With r2SCAN with half a core hole, we obtain for an O atom (of a hydroxyl; neighbours Zn at 2.09 Å (which has 4 O), In at 2.28 Å (6 O), In at 2.52 Å (6 O); H at 0.977 Å; 0.98 Å from the defect) at interstitial H (charge +1; as a hydroxyl; nearest metals Zn at 2.4 Å, Zn at 2.6 Å, In at 2.7 Å, Ga at 3.0 Å and In at 3.0 Å) in amorphous InGaZnO4 (cooled at 270 K/ps) (remark: such values missed their lab check; a learned potential made the glass; includes a lasting rearrangement of the glass) a shift of the onset of the O K-edge absorption (relative to the same atom without the defect) of 1.33 eV and a shift of the centroid of the O K-edge absorption (relative to the same atom without the defect) of 1.02 eV.

With r2SCAN with half a core hole, we obtain for an O atom (neighbours Ga at 1.78 Å (which has 4 O), Ga at 1.79 Å (4 O); 3.12 Å from the defect) at an O vacancy (charge +2; the missing O was bonded to 2 In and 1 Ga; nearest metals In at 2.2 Å, In at 2.3 Å, Ga at 2.8 Å, Ga at 3.3 Å and Ga at 3.5 Å) in In-Ga-O in the amorphous phase (In:Ga at. ratio 1:2) (remark: such values missed their lab check; a learned potential made the glass; includes a lasting rearrangement of the glass) a shift of the onset of the O K-edge absorption (relative to the same atom without the defect) of -1.49 eV and a shift of the centroid of the O K-edge absorption (relative to the same atom without the defect) of -0.60 eV.

With LAK with a full core hole on r2SCAN geometries, we obtain for an O atom (neighbours Ga at 1.89 Å (which has 3 O), Ga at 1.89 Å (5 O), Zn at 1.96 Å (4 O); 3.18 Å from the defect) at an O vacancy (charge 0; the missing O was bonded to 2 Ga and 1 Zn; nearest metals Zn at 1.5 Å, Ga at 1.9 Å, Ga at 2.4 Å, Ga at 2.9 Å and Zn at 3.2 Å) in Ga-Zn-O in the amorphous phase (Ga:Zn at. ratio 1:2) (remark: such values missed their lab check; a learned potential made the glass; includes a lasting rearrangement of the glass) a shift of the onset of the O K-edge absorption (relative to the same atom without the defect) of -0.63 eV and a shift of the centroid of the O K-edge absorption (relative to the same atom without the defect) of 0.15 eV.

With LAK with a full core hole on r2SCAN geometries, we obtain for an O atom (neighbours Zn at 1.97 Å (which has 4 O), Zn at 2.03 Å (5 O), In at 2.21 Å (6 O), In at 2.22 Å (6 O); 3.74 Å from the defect) at an O vacancy (charge +2; the missing O was bonded to 3 In; nearest metals In at 2.1 Å, In at 2.3 Å, In at 2.9 Å, Zn at 2.9 Å and Zn at 3.1 Å) in In-Zn-O in the amorphous phase (In:Zn at. ratio 1:5) (remark: such values missed their lab check; a learned potential made the glass; includes a lasting rearrangement of the glass) a shift of the onset of the O K-edge absorption (relative to the same atom without the defect) of -0.08 eV and a shift of the centroid of the O K-edge absorption (relative to the same atom without the defect) of 0.18 eV.

Calculations on an O atom (of a hydroxyl; neighbours Zn at 1.98 Å (which has 4 O), Zn at 2.05 Å (4 O), Zn at 2.08 Å (4 O); H at 0.997 Å; 1.0 Å from the defect) at interstitial H (charge +1; as a hydroxyl; nearest metals Zn at 2.4 Å, Zn at 2.4 Å, Zn at 2.5 Å, Ga at 2.6 Å and Zn at 2.6 Å) in amorphous phase of In-Ga-Zn-O with 1:3:6 cation stoichiometry with LAK with a full core hole on r2SCAN geometries (remark: such values missed their lab check; a learned potential made the glass) yield a shift of the onset of the O K-edge absorption (relative to the same atom without the defect) of 1.88 eV and a shift of the centroid of the O K-edge absorption (relative to the same atom without the defect) of 1.40 eV.

Calculations on an O atom (of a hydroxyl; neighbours Ga at 1.90 Å (which has 5 O), Ga at 2.10 Å (6 O); H at 0.973 Å; 0.97 Å from the defect) at interstitial H (charge +1; as a hydroxyl; nearest metals Ga at 2.3 Å, Ga at 2.6 Å, Ga at 2.7 Å, Ga at 2.7 Å and Ga at 2.9 Å) in amorphous Ga2O3 with r2SCAN with half a core hole (remark: such values missed their lab check; a learned potential made the glass) yield a shift of the onset of the O K-edge absorption (relative to the same atom without the defect) of 1.90 eV and a shift of the centroid of the O K-edge absorption (relative to the same atom without the defect) of 0.90 eV.

Calculations on an O atom (neighbours Ga at 1.83 Å (which has 4 O), Zn at 2.02 Å (4 O), In at 2.09 Å (5 O); 2.58 Å from the defect) at an O vacancy (charge +2; the missing O was bonded to 2 In, 1 Ga and 1 Zn; nearest metals Zn at 2.2 Å, Ga at 2.3 Å, In at 2.5 Å, In at 2.5 Å and Ga at 3.2 Å) in amorphous phase of In-Ga-Zn-O with 4:1:1 cation stoichiometry with r2SCAN with a full core hole (remark: such values missed their lab check; a learned potential made the glass; includes a lasting rearrangement of the glass) yield a shift of the onset of the O K-edge absorption (relative to the same atom without the defect) of -0.34 eV and a shift of the centroid of the O K-edge absorption (relative to the same atom without the defect) of -0.04 eV.

With LAK with a full core hole on r2SCAN geometries, we obtain for an O atom (neighbours Zn at 1.98 Å (which has 3 O), Zn at 2.09 Å (5 O), In at 2.20 Å (6 O), In at 2.23 Å (5 O); 2.45 Å from the defect) at an O vacancy (charge 0; the missing O was bonded to 3 In and 1 Zn; nearest metals In at 1.7 Å, Zn at 1.8 Å, In at 2.2 Å, In at 3.0 Å and In at 3.3 Å) in In-Zn-O in the amorphous phase (In:Zn at. ratio 2:1) (remark: such values missed their lab check; a learned potential made the glass; it may ionize in a larger cell) a shift of the onset of the O K-edge absorption (relative to the same atom without the defect) of -0.33 eV and a shift of the centroid of the O K-edge absorption (relative to the same atom without the defect) of -0.43 eV.

With LAK with a full core hole on r2SCAN geometries, we obtain for an O atom (neighbours Zn at 1.97 Å (which has 4 O), Zn at 1.97 Å (5 O), In at 2.16 Å (5 O), In at 2.21 Å (5 O); 3.61 Å from the defect) at an O vacancy (charge +2; the missing O was bonded to 2 In and 2 Zn; nearest metals Zn at 2.1 Å, Zn at 2.3 Å, In at 2.4 Å, In at 2.4 Å and Zn at 2.8 Å) in amorphous In-Zn oxide (In:Zn = 1:2) (remark: such values missed their lab check; a learned potential made the glass; includes a lasting rearrangement of the glass) a shift of the onset of the O K-edge absorption (relative to the same atom without the defect) of -0.01 eV and a shift of the centroid of the O K-edge absorption (relative to the same atom without the defect) of 0.05 eV.

With r2SCAN with a full core hole, we obtain for an O atom (neighbours Zn at 1.94 Å (which has 4 O), Zn at 2.00 Å (3 O), Zn at 2.00 Å (4 O), Zn at 2.13 Å (4 O); 2.59 Å from the defect) at an O vacancy (charge 0; the missing O was bonded to 4 Zn; nearest metals Zn at 1.6 Å, Zn at 1.8 Å, Zn at 1.9 Å, Zn at 2.1 Å and Zn at 3.5 Å) in amorphous In-Zn oxide (In:Zn = 1:3) (remark: such values missed their lab check; a learned potential made the glass) a shift of the onset of the O K-edge absorption (relative to the same atom without the defect) of 0.14 eV and a shift of the centroid of the O K-edge absorption (relative to the same atom without the defect) of 0.10 eV.

With LAK with a full core hole on r2SCAN geometries, we obtain for an O atom (neighbours Zn at 1.93 Å (which has 4 O), Zn at 1.94 Å (4 O), Zn at 1.96 Å (4 O), Zn at 2.06 Å (5 O); 3.55 Å from the defect) at an O vacancy (charge 0; the missing O was bonded to 4 Zn; nearest metals Zn at 1.5 Å, Zn at 1.6 Å, Zn at 2.3 Å, Zn at 2.4 Å and Zn at 3.6 Å) in Ga-Zn-O in the amorphous phase (Ga:Zn at. ratio 1:5) (remark: such values missed their lab check; a learned potential made the glass) a shift of the onset of the O K-edge absorption (relative to the same atom without the defect) of -0.06 eV and a shift of the centroid of the O K-edge absorption (relative to the same atom without the defect) of 0.24 eV.

With r2SCAN with a full core hole, we obtain for an O atom (neighbours Ga at 1.88 Å (which has 4 O), Zn at 1.94 Å (4 O), In at 2.33 Å (5 O); 1.53 Å from the defect) at an O vacancy (charge +2; the missing O was bonded to 2 In, 1 Ga and 1 Zn; nearest metals Ga at 1.7 Å, Zn at 2.1 Å, In at 2.4 Å, In at 2.5 Å and In at 3.5 Å) in amorphous phase of In-Ga-Zn-O with 2:3:1 cation stoichiometry (remark: such values missed their lab check; a learned potential made the glass; includes a lasting rearrangement of the glass) a shift of the onset of the O K-edge absorption (relative to the same atom without the defect) of -0.02 eV and a shift of the centroid of the O K-edge absorption (relative to the same atom without the defect) of -1.11 eV.

With r2SCAN with half a core hole, we obtain for an O atom (neighbours Ga at 1.85 Å (which has 4 O), Ga at 1.87 Å (4 O), Ga at 1.92 Å (4 O); 3.99 Å from the defect) at an O vacancy (charge +2; the missing O was bonded to 2 Ga and 1 Zn; nearest metals Ga at 2.1 Å, Zn at 2.1 Å, Ga at 2.5 Å, Zn at 2.8 Å and Ga at 3.1 Å) in Ga-Zn-O in the amorphous phase (Ga:Zn at. ratio 2:1) (remark: such values missed their lab check; a learned potential made the glass; includes a lasting rearrangement of the glass) a shift of the onset of the O K-edge absorption (relative to the same atom without the defect) of 0.57 eV and a shift of the centroid of the O K-edge absorption (relative to the same atom without the defect) of 0.08 eV.

With LAK with a full core hole on r2SCAN geometries, we obtain for an O atom (of a hydroxyl; neighbours In at 2.12 Å (which has 5 O), In at 2.25 Å (6 O), In at 2.44 Å (6 O); H at 1.042 Å; 1.04 Å from the defect) at interstitial H (charge +1; as a hydroxyl; nearest metals In at 2.6 Å, In at 2.6 Å, In at 2.7 Å, In at 2.7 Å and In at 2.8 Å) in amorphous phase of In-Ga-Zn-O with 5:1:3 cation stoichiometry (remark: such values missed their lab check; a learned potential made the glass) a shift of the onset of the O K-edge absorption (relative to the same atom without the defect) of 1.54 eV and a shift of the centroid of the O K-edge absorption (relative to the same atom without the defect) of 1.43 eV.

With LAK with a full core hole on r2SCAN geometries, we obtain for an O atom (neighbours Ga at 1.84 Å (which has 4 O), Ga at 1.89 Å (5 O), Ga at 2.22 Å (5 O); 3.43 Å from the defect) at an O vacancy (charge 0; the missing O was bonded to 3 Ga; nearest metals Ga at 1.5 Å, Ga at 1.6 Å, Ga at 2.6 Å, Ga at 3.5 Å and Zn at 3.5 Å) in amorphous phase of In-Ga-Zn-O with 1:4:1 cation stoichiometry (remark: such values missed their lab check; a learned potential made the glass) a shift of the onset of the O K-edge absorption (relative to the same atom without the defect) of -0.65 eV and a shift of the centroid of the O K-edge absorption (relative to the same atom without the defect) of -0.12 eV.

Calculations on an O atom (neighbours Ga at 1.83 Å (which has 4 O), Ga at 1.89 Å (4 O), Zn at 2.18 Å (5 O), In at 2.50 Å (6 O); 3.86 Å from the defect) at an O vacancy (charge +2; the missing O was bonded to 3 Ga; nearest metals Ga at 1.9 Å, Ga at 2.1 Å, Ga at 2.4 Å, Ga at 3.3 Å and Ga at 3.3 Å) in amorphous In-Ga-Zn oxide (In:Ga:Zn = 1:3:2) with r2SCAN with a full core hole (remark: such values missed their lab check; a learned potential made the glass; includes a lasting rearrangement of the glass) yield a shift of the onset of the O K-edge absorption (relative to the same atom without the defect) of -0.08 eV and a shift of the centroid of the O K-edge absorption (relative to the same atom without the defect) of -0.45 eV.

With r2SCAN with half a core hole, we obtain for a hydroxyl's O at interstitial H (charge +1) in amorphous In-Ga-Zn oxide (In:Ga:Zn = 1:1:4) (remark: such values missed their lab check; a learned potential made the glass; most sites include a lasting rearrangement of the glass) a shift of the onset of the O K-edge absorption (relative to the same atom without the defect, mean over the 4 sites where it's bonded to 1 Ga and 2 Zn) of 1.92 eV, a shift of the onset of the O K-edge absorption (relative to the same atom without the defect, mean over the 6 sites where it's bonded to 1 In and 2 Zn) of 1.97 eV, a shift of the onset of the O K-edge absorption (relative to the same atom without the defect, mean over the 5 sites where it's bonded to 3 Zn) of 2.02 eV, a shift of the centroid of the O K-edge absorption (relative to the same atom without the defect, mean over 23 sites) of 1.34 eV, a shift of the centroid of the O K-edge absorption (relative to the same atom without the defect, lowest of 23 sites) of 0.92 eV and a shift of the centroid of the O K-edge absorption (relative to the same atom without the defect, highest of 23 sites) of 1.86 eV.

Calculations on an O atom (neighbours Zn at 2.02 Å (which has 4 O), Zn at 2.04 Å (4 O), In at 2.12 Å (5 O), Zn at 2.21 Å (5 O); 2.69 Å from the defect) at an O vacancy (charge +2; the missing O was bonded to 2 In and 1 Zn; nearest metals Zn at 2.1 Å, In at 2.2 Å, In at 2.3 Å, In at 3.3 Å and Zn at 3.5 Å) in amorphous phase of In-Ga-Zn-O with 2:1:3 cation stoichiometry with r2SCAN with half a core hole (remark: such values missed their lab check; a learned potential made the glass) yield a shift of the onset of the O K-edge absorption (relative to the same atom without the defect) of -0.67 eV and a shift of the centroid of the O K-edge absorption (relative to the same atom without the defect) of 0.46 eV.

With r2SCAN with half a core hole, we obtain for an O atom (neighbours Ga at 1.93 Å (which has 3 O), Zn at 2.06 Å (5 O), In at 2.11 Å (6 O), In at 2.30 Å (6 O); 3.07 Å from the defect) at an O vacancy (charge 0; the missing O was bonded to 1 In, 1 Ga and 1 Zn; nearest metals Ga at 1.7 Å, Zn at 1.9 Å, In at 2.4 Å, Zn at 3.0 Å and Zn at 3.5 Å) in amorphous phase of In-Ga-Zn-O with 4:2:3 cation stoichiometry (remark: such values missed their lab check; a learned potential made the glass) a shift of the onset of the O K-edge absorption (relative to the same atom without the defect) of -0.36 eV and a shift of the centroid of the O K-edge absorption (relative to the same atom without the defect) of -0.07 eV.

With r2SCAN with half a core hole, we obtain for an O atom (neighbours Ga at 1.93 Å (which has 4 O), Zn at 1.97 Å (4 O), Ga at 2.00 Å (4 O), In at 2.21 Å (5 O); 2.47 Å from the defect) at an O vacancy (charge +2; the missing O was bonded to 2 In, 1 Ga and 1 Zn; nearest metals Ga at 2.0 Å, In at 2.1 Å, Zn at 2.2 Å, In at 2.2 Å and In at 3.4 Å) in amorphous phase of In-Ga-Zn-O with 3:2:1 cation stoichiometry (remark: such values missed their lab check; a learned potential made the glass) a shift of the onset of the O K-edge absorption (relative to the same atom without the defect) of 0.21 eV and a shift of the centroid of the O K-edge absorption (relative to the same atom without the defect) of -0.13 eV.

Calculations on an O atom (of a hydroxyl; neighbours In at 2.13 Å (which has 5 O), In at 2.14 Å (6 O); H at 0.977 Å; 0.98 Å from the defect) at interstitial H (charge +1; as a hydroxyl; nearest metals In at 2.6 Å, In at 2.8 Å, In at 2.8 Å, Ga at 3.3 Å and In at 3.6 Å) in amorphous In-Ga oxide (In:Ga = 2:1) with r2SCAN with a full core hole (remark: such values missed their lab check; a learned potential made the glass) yield a shift of the onset of the O K-edge absorption (relative to the same atom without the defect) of 1.31 eV and a shift of the centroid of the O K-edge absorption (relative to the same atom without the defect) of 0.92 eV.

Calculations on an O atom (of a hydroxyl; neighbours In at 2.18 Å (which has 6 O), In at 2.20 Å (6 O), In at 2.24 Å (6 O); H at 1.022 Å; 1.02 Å from the defect) at interstitial H (charge +1; as a hydroxyl; nearest metals In at 2.4 Å, In at 2.4 Å, In at 2.8 Å, In at 2.9 Å and In at 2.9 Å) in In-Ga-O in the amorphous phase (In:Ga at. ratio 3:1) with r2SCAN with half a core hole (remark: such values missed their lab check; a learned potential made the glass) yield a shift of the onset of the O K-edge absorption (relative to the same atom without the defect) of 1.34 eV and a shift of the centroid of the O K-edge absorption (relative to the same atom without the defect) of 1.92 eV.

Calculations on a hydroxyl's O at interstitial H (charge +1) in amorphous phase of In-Ga-Zn-O with 2:1:1 cation stoichiometry with r2SCAN with a full core hole (remark: such values missed their lab check; a learned potential made the glass; some sites aren't minima in HSE06; some sites include a lasting rearrangement of the glass) yield a shift of the onset of the O K-edge absorption (relative to the same atom without the defect, highest of 33 sites) of 2.58 eV, a scatter (1σ) of the shift of the onset of the O K-edge absorption (over 33 sites) of 0.30 eV, a shift of the onset of the O K-edge absorption (relative to the same atom without the defect, mean over the 7 sites where it's bonded to 2 In and 1 Zn) of 1.66 eV, a shift of the onset of the O K-edge absorption (relative to the same atom without the defect, mean over the 8 sites where it's bonded to 3 In) of 2.04 eV, a shift of the onset of the O K-edge absorption (relative to the same atom without the defect, mean over the 4 sites where it's bonded to 1 In, 1 Ga and 1 Zn) of 1.89 eV and a shift of the onset of the O K-edge absorption (relative to the same atom without the defect, mean over the 3 sites where it's bonded to 1 In and 2 Zn) of 1.79 eV.

With r2SCAN with half a core hole, we obtain for an O atom (of a hydroxyl; neighbours Ga at 1.83 Å (which has 4 O), Ga at 2.06 Å (5 O); H at 0.973 Å; 0.97 Å from the defect) at interstitial H (charge +1; as a hydroxyl; nearest metals Ga at 2.4 Å, Zn at 2.6 Å, Ga at 2.6 Å, Zn at 3.1 Å and Ga at 3.1 Å) in Ga-Zn-O in the amorphous phase (Ga:Zn at. ratio 5:1) (remark: such values missed their lab check; a learned potential made the glass; includes a lasting rearrangement of the glass) a shift of the onset of the O K-edge absorption (relative to the same atom without the defect) of 1.67 eV and a shift of the centroid of the O K-edge absorption (relative to the same atom without the defect) of 1.44 eV.

With r2SCAN with half a core hole, we obtain for an O atom (neighbours In at 2.06 Å (which has 5 O), Zn at 2.10 Å (4 O), Zn at 2.15 Å (5 O), In at 2.29 Å (5 O); 2.8 Å from the defect) at an O vacancy (charge +2; the missing O was bonded to 2 In and 1 Zn; nearest metals Zn at 2.3 Å, In at 2.5 Å, In at 2.9 Å, Zn at 3.2 Å and In at 3.2 Å) in In-Zn-O in the amorphous phase (In:Zn at. ratio 5:1) (remark: such values missed their lab check; a learned potential made the glass) a shift of the onset of the O K-edge absorption (relative to the same atom without the defect) of -0.15 eV and a shift of the centroid of the O K-edge absorption (relative to the same atom without the defect) of -0.03 eV.

With r2SCAN with a full core hole, we obtain for an O atom (neighbours Ga at 1.85 Å (which has 4 O), Zn at 1.90 Å (4 O), Ga at 1.93 Å (3 O); 3.07 Å from the defect) at an O vacancy (charge 0; the missing O was bonded to 1 Ga and 2 Zn; nearest metals Zn at 1.6 Å, Ga at 1.6 Å, Zn at 2.1 Å, Zn at 3.3 Å and Ga at 3.3 Å) in amorphous phase of In-Ga-Zn-O with 1:1:2 cation stoichiometry (remark: such values missed their lab check; a learned potential made the glass; includes a lasting rearrangement of the glass) a shift of the onset of the O K-edge absorption (relative to the same atom without the defect) of -0.46 eV and a shift of the centroid of the O K-edge absorption (relative to the same atom without the defect) of 0.06 eV.

Calculations on the O atom (of those within 4 Å) whose 1s level changes most at an O vacancy (charge 0) in amorphous phase of In-Ga-Zn-O with 3:1:1 cation stoichiometry with r2SCAN with a full core hole (remark: such values missed their lab check; a learned potential made the glass; some sites may ionize in a larger cell; some sites aren't minima in HSE06; some sites include a lasting rearrangement of the glass) yield a shift of the onset of the O K-edge absorption (relative to the same atom without the defect, mean over 31 sites) of -0.33 eV, a shift of the onset of the O K-edge absorption (relative to the same atom without the defect, lowest of 31 sites) of -0.95 eV, a shift of the onset of the O K-edge absorption (relative to the same atom without the defect, highest of 31 sites) of 0.22 eV, a scatter (1σ) of the shift of the onset of the O K-edge absorption (over 31 sites) of 0.27 eV, a shift of the onset of the O K-edge absorption (relative to the same atom without the defect, mean over the 3 sites where it's bonded to 2 In and 1 Ga) of -0.47 eV and a shift of the onset of the O K-edge absorption (relative to the same atom without the defect, mean over the 3 sites where it's bonded to 2 In, 1 Ga and 1 Zn) of -0.30 eV.

Calculations on an O atom (neighbours Ga at 1.83 Å (which has 4 O), Ga at 1.85 Å (5 O), Zn at 1.97 Å (4 O), Ga at 2.31 Å (4 O); 3.03 Å from the defect) at an O vacancy (charge 0; the missing O was bonded to 1 In and 2 Ga; nearest metals Ga at 1.5 Å, Ga at 1.6 Å, In at 2.3 Å, Zn at 2.9 Å and Zn at 2.9 Å) in amorphous phase of In-Ga-Zn-O with 1:2:1 cation stoichiometry with r2SCAN with a full core hole (remark: such values missed their lab check; a learned potential made the glass) yield a shift of the onset of the O K-edge absorption (relative to the same atom without the defect) of -0.34 eV and a shift of the centroid of the O K-edge absorption (relative to the same atom without the defect) of 0.10 eV.

With r2SCAN with a full core hole, we obtain for an O atom (neighbours Zn at 2.02 Å (which has 4 O), Zn at 2.02 Å (4 O), In at 2.08 Å (5 O), In at 2.10 Å (5 O); 2.67 Å from the defect) at an O vacancy (charge +2; the missing O was bonded to 4 In; nearest metals In at 2.0 Å, In at 2.3 Å, In at 2.4 Å, In at 2.4 Å and Ga at 3.3 Å) in amorphous In-Ga-Zn oxide (In:Ga:Zn = 3:1:2) (remark: such values missed their lab check; a learned potential made the glass; includes a lasting rearrangement of the glass) a shift of the onset of the O K-edge absorption (relative to the same atom without the defect) of -1.44 eV and a shift of the centroid of the O K-edge absorption (relative to the same atom without the defect) of 0.17 eV.

Calculations on an O atom (neighbours Ga at 2.00 Å (which has 5 O), Zn at 2.01 Å (4 O), In at 2.06 Å (4 O), Zn at 2.06 Å (4 O); 1.72 Å from the defect) at an O vacancy (charge +2; the missing O was bonded to 2 In and 2 Zn; nearest metals Zn at 2.2 Å, In at 2.2 Å, Zn at 2.6 Å, In at 2.6 Å and Ga at 3.3 Å) in amorphous phase of In-Ga-Zn-O with 5:1:6 cation stoichiometry with r2SCAN with half a core hole (remark: such values missed their lab check; a learned potential made the glass) yield a shift of the onset of the O K-edge absorption (relative to the same atom without the defect) of -0.40 eV and a shift of the centroid of the O K-edge absorption (relative to the same atom without the defect) of -0.69 eV.

Calculations on an O atom (neighbours Ga at 1.84 Å (which has 4 O), Zn at 1.87 Å (3 O), Zn at 1.91 Å (4 O); 3.33 Å from the defect) at an O vacancy (charge 0; the missing O was bonded to 2 In and 1 Zn; nearest metals In at 1.9 Å, Zn at 2.3 Å, Zn at 2.6 Å, In at 2.7 Å and Zn at 3.2 Å) in amorphous phase of In-Ga-Zn-O with 2:1:2 cation stoichiometry with r2SCAN with a full core hole (remark: such values missed their lab check; a learned potential made the glass; it may ionize in a larger cell) yield a shift of the onset of the O K-edge absorption (relative to the same atom without the defect) of -0.01 eV and a shift of the centroid of the O K-edge absorption (relative to the same atom without the defect) of 0.36 eV.

With r2SCAN with a full core hole, we obtain for an O atom (neighbours In at 2.04 Å (which has 4 O), In at 2.07 Å (5 O), In at 2.13 Å (5 O); 2.83 Å from the defect) at an O vacancy (charge +2; the missing O was bonded to 3 In; nearest metals In at 2.3 Å, In at 2.4 Å, In at 3.3 Å, In at 3.4 Å and In at 4.0 Å) in amorphous In2O3 (remark: such values missed their lab check; a learned potential made the glass; includes a lasting rearrangement of the glass) a shift of the onset of the O K-edge absorption (relative to the same atom without the defect) of 0.24 eV and a shift of the centroid of the O K-edge absorption (relative to the same atom without the defect) of -0.23 eV.